Computed values

compound	system	theory	remark	result
clean InP(110) surface	surface In atom (bonded to 3 P, and to O of the adsorbate; 0.5 Å below the adsorbate-free surface's top heavy atom) beside intact adsorbed H2O2, adsorbed at an areal density of 0.68/nm²	r²SCAN ΔSCF on r²SCAN+rVV10 geometries	its lab check passed, but had no case like this; its calibration, in a metal, may not carry over; at best metastable, as a reacted form is lower	In 3d5/2 core ionization energy (relative to the vacuum level of the surface with no adsorbate, calibrated using one experimental peak) 449.36 eV
pristine copper (111) substrate	In atom (bonded to 3 C, and to 3 Cu of the surface) of intact adsorbed (3-dimethylaminopropyl)dimethylindium, adsorbed at an areal density of 1.14/nm²	PBEsol ΔSCF on r²SCAN+rVV10 geometries	its lab check passed, but had no case like this; partly dissociated, with a bond stretched by over 18%; its calibration, in a metal, may not carry over; at best metastable, as a reacted form is lower	In 3d5/2 core-level binding energy (CLBE, Fermi-level reference, aligned to one measured peak) 443.10 eV